compound  symmetry  system  theory  result
BaMgBiH (100)  P4/nmm  4.7 Å film  MACE-MPA-0 (machine-learned potential)  surface energy 0.6 J/m²
Ca2Pd (10-10)  P-62m  6.8 Å film  r2SCAN+SOC  ionization energy 2.7 eV